DFT results

CsCuAs (space group C2/m), biaxially strained by -1% in the (100) plane by HSE12s (remark: doubtful: the k-mesh, or the interpolation on it, may be too coarse) -> energy relative to the unstrained cell 1.330 meV/atom, mean in-plane stress, positive in tension -0.647 GPa
ZrTiIr6 (space group Fm-3m), +1.6% uniaxial deformation along [001] by PET-MAD-S 1.6 (machine-learned potential) -> energy relative to the unstrained cell 3.401 meV/atom, uniaxial stress, positive in tension 4.721 GPa
TaVGe (space group Imma), [100] axis strained by -2.4%, remaining dimensions unchanged by PET-OMat-S (machine-learned potential) -> energy relative to the unstrained cell 7.496 meV/atom, uniaxial stress, positive in tension -6.582 GPa
SiO2 (space group P21/c), -2.25% biaxial strain in the (100) plane by DFT (PBEsol) -> energy relative to the unstrained cell 1.353 meV/atom, mean in-plane stress, positive in tension -0.763 GPa
Cr6Al2GaB6 (space group C2/m), biaxially strained by +1% in the (100) plane by PET-MAD-S 1.6 (machine-learned potential) -> energy relative to the unstrained cell 2.787 meV/atom, mean in-plane stress, positive in tension 4.697 GPa
Ag2GeS3 (space group Cc), biaxially strained by -1.5% in the (001) plane by DFT (PBEsol) -> energy relative to the unstrained cell 3.078 meV/atom, mean in-plane stress, positive in tension -1.392 GPa
Hf4Ru3Co (space group Pmmm), biaxially strained by -0.5% in the (001) plane by PET-OMat-S (machine-learned potential) -> energy relative to the unstrained cell 0.834 meV/atom, mean in-plane stress, positive in tension -1.608 GPa
TiTaCu5Pt (space group Pmm2), -1.2% biaxial strain in the (001) plane by EAM (force field) -> energy relative to the unstrained cell 2.203 meV/atom, mean in-plane stress, positive in tension -2.209 GPa
Cu2CdGeS2Te2 (space group Fmm2), +1.5% uniaxial deformation along [001] by SOGGA -> energy relative to the unstrained cell 0.601 meV/atom, uniaxial stress, positive in tension 0.592 GPa
LaAu6Si2 (space group P4/mmm), biaxially strained by -1.6% in the (001) plane by CHGNet 0.3.0 (machine-learned potential) -> energy relative to the unstrained cell 0.898 meV/atom, mean in-plane stress, positive in tension -0.520 GPa
In3GaS4 (space group Cm), +2% biaxial (100) strain at constant perpendicular cell length by PET-OMat-S+D3(BJ) (machine-learned potential) -> energy relative to the unstrained cell 6.450 meV/atom, mean in-plane stress, positive in tension 1.952 GPa
Hf4SnS3Se7 (space group P3m1), -1.6% uniaxial deformation along [1-100] by rev-vdW-DF2 -> energy relative to the unstrained cell 2.326 meV/atom, uniaxial stress, positive in tension -1.848 GPa
cubic Hf3N4 (space group I-43d), +3% biaxial (110) strain at constant perpendicular cell length by r2SCAN meta-GGA -> energy relative to the unstrained cell 24.15 meV/atom, mean in-plane stress, positive in tension 10.06 GPa
Ge3SeTe2 (space group Pmmn), +2.4% uniaxial deformation along [100] by PET-OMat-S (machine-learned potential) -> energy relative to the unstrained cell 2.266 meV/atom, uniaxial stress, positive in tension 1.173 GPa
Ga3Al3As2Sb4 (space group P3m1), biaxially strained by -2.4% in the (10-10) plane by r2SCAN meta-GGA -> energy relative to the unstrained cell 12.51 meV/atom, mean in-plane stress, positive in tension -3.180 GPa
Bi2Ge3O9 (space group P63/m), +1.5% biaxial (0001) strain at constant perpendicular cell length by r2SCAN meta-GGA -> energy relative to the unstrained cell 1.962 meV/atom, mean in-plane stress, positive in tension 1.771 GPa
SbGaO2Se (space group P4mm), biaxially strained by +0.75% in the (001) plane by PBEsol+D3(BJ) -> energy relative to the unstrained cell 1.356 meV/atom, mean in-plane stress, positive in tension 1.790 GPa
C6H11NO2 (space group P-1), +1.5% uniaxial strain along [010] by r²SCAN+D3(BJ)-ATM -> energy relative to the unstrained cell 0.062 meV/atom
Ba2CdSe2F2 (space group P-4m2), +2.4% shear, axes [100] and [001] by WC -> energy relative to the unstrained cell 1.378 meV/atom, shear stress 0.753 GPa
WMo2S2Te4 (space group P3m1), [11-20] axis strained by +2%, remaining dimensions unchanged by rev-vdW-DF2 -> energy relative to the unstrained cell 4.102 meV/atom, uniaxial stress, positive in tension 2.856 GPa
AuPbBi (space group P3m1), biaxially strained by +2% in the (0001) plane by r2SCAN meta-GGA (remark: doubtful) -> energy relative to the unstrained cell 2.116 meV/atom
Ir12Co2Ni (space group I4/m), -0.8% biaxial strain in the (001) plane by r2SCAN meta-GGA (remark: doubtful) -> energy relative to the unstrained cell 3.192 meV/atom, mean in-plane stress, positive in tension -4.584 GPa
W (space group Fd-3m), +2.25% biaxial (001) strain at constant perpendicular cell length by PET-OMat-S (machine-learned potential) -> energy relative to the unstrained cell 27.69 meV/atom, mean in-plane stress, positive in tension 11.01 GPa
Rb3NiO2 (space group P42/mnm), +2.25% uniaxial strain along [110], other dimensions held by SevenNet-0 (machine-learned potential) -> energy relative to the unstrained cell 1.562 meV/atom, uniaxial stress, positive in tension 0.825 GPa